Calculated properties

DFT-LDA gives a 5-layer stack of WSe2 in AbA CaC AbA BcB CbC stacking (sites lettered from the bottom, anions in capitals) (remark: not checked against measurements) a lattice parameter fixed to that of the isolated monolayer of 3.252 Å, an electrostatic potential jump from the vacuum below to the vacuum above of -64.5 mV and a 2D polarization P_z (+z upward, normal to the layers) of -0.571 pC/m.
DFT-LDA predicts that bilayer α-In2Se3 (tetrahedral sides facing away from each other) sliding from AbBcA BaCcB to AbBcA CbAaC stacking (site order: bottom to top, uppercase = anion) (remark: not checked against measurements; a layer's own planes slip at some shifts, so it may keep its form only by symmetry) has a lattice parameter fixed to that of the isolated monolayer of 3.982 Å, a change in the electrostatic potential step (top vacuum minus bottom vacuum) of -81.3 mV, an out-of-plane 2D switchable polarisation (magnitude of ΔP_z/2) of 0.360 pC/m and a max. interlayer shear stress of 404 MPa.
rev-vdW-DF2 predicts that a 5-layer stack of MoS2 in AbA BaB CbC BaB AbA stacking (site order: bottom to top, uppercase = anion) (remark: not checked against measurements) has a lattice parameter fixed to that of the isolated monolayer of 3.163 Å, a per-interface interlayer cohesive energy of 22.72 meV/Å², an electrostatic potential jump from the vacuum below to the vacuum above of 0.0 mV and a 2D polarization P_z (+z upward, normal to the layers) of 0.000 pC/m.
optB86b-vdW gives a stack of MoS2, WS2 and MoS2 (bottom to top) in AbA BcB CbC stacking (sites lettered from the bottom, anions in capitals, strained to a common lattice) (remark: not checked against measurements) an in-plane lattice constant of 3.164 Å, a per-interface interlayer cohesive energy of 25.11 meV/Å², an electrostatic potential jump from the vacuum below to the vacuum above of -56.9 mV and a 2D polarization P_z (+z upward, normal to the layers) of -0.504 pC/m.
DFT-LDA predicts that a 5-layer stack of BN in Ab Ca Ab Ba Ac stacking (site order: bottom to top, uppercase = anion) (remark: not checked against measurements) has a lattice parameter fixed to that of the isolated monolayer of 2.489 Å, an electrostatic potential jump from the vacuum below to the vacuum above of 150.2 mV and a 2D polarization P_z (+z upward, normal to the layers) of 1.330 pC/m.
DFT-LDA predicts that 4-layer WS2 with AbA BcB CbC AcA stacking (site order: bottom to top, uppercase = anion) (remark: not checked against measurements) has a lattice parameter fixed to that of the isolated monolayer of 3.131 Å, an electrostatic potential jump from the vacuum below to the vacuum above of 0.0 mV and a 2D polarization P_z (+z upward, normal to the layers) of 0.000 pC/m.
DFT-LDA gives a 4-layer stack of H-MoTe2 in AbA CaC BcB CbC stacking (site order: bottom to top, uppercase = anion) (remark: not checked against measurements) a lattice parameter fixed to that of the isolated monolayer of 3.465 Å, an electrostatic potential jump from the vacuum below to the vacuum above of 138.9 mV and a 2D polarization P_z (+z upward, normal to the layers) of 1.230 pC/m.
rev-vdW-DF2 predicts that an AbA CaC AcA-stacked MoSe2/MoSe2/WSe2 heterotrilayer (bottom layer first) (stacking notation starts at the bottom, capitals mark anions, common in-plane lattice imposed on the layers) (remark: not checked against measurements) has an in-plane lattice constant of 3.296 Å, a per-interface interlayer cohesive energy of 22.82 meV/Å², an electrostatic potential jump from the vacuum below to the vacuum above of 94.9 mV and a 2D polarization P_z (+z upward, normal to the layers) of 0.840 pC/m.
r2SCAN+rVV10 predicts that a 3-layer stack of InSe in AbbA BccB CbbC stacking (site order: bottom to top, uppercase = anion) has a lattice parameter fixed to that of the isolated monolayer of 4.005 Å.
DFT-LDA predicts that 3-layer MoSe2 with AbA BaB AbA stacking (site order: bottom to top, uppercase = anion) (remark: not checked against measurements) has a lattice parameter fixed to that of the isolated monolayer of 3.244 Å, an electrostatic potential jump from the vacuum below to the vacuum above of 0.0 mV and a 2D polarization P_z (+z upward, normal to the layers) of 0.000 pC/m.
optB86b-vdW gives bilayer HfSe2 in antiparallel alignment as it slides from the AbC AcB to the AbC BaC configuration (site order: bottom to top, uppercase = anion) (remark: not checked against measurements) a lattice parameter fixed to that of the isolated monolayer of 3.728 Å, a change in the electrostatic potential step (top vacuum minus bottom vacuum) of -158.5 mV, an out-of-plane 2D switchable polarisation (magnitude of ΔP_z/2) of 0.702 pC/m, a monolayer (1L) 2D stiffness C11 of 73.1 N/m and a monolayer (1L) 2D stiffness C12 of 13.6 N/m.